{"formula": "C9H10ClNO5S", "sg": "P-1", "xc": "r2SCAN+rVV10", "electron effective mass along a direction 5° from [100] [m_0]": 2.8, "conduction-band effective mass at 11° to the b direction [m_0]": 18, "effective electron mass at 3° to the ab-plane normal [m_0]": 35}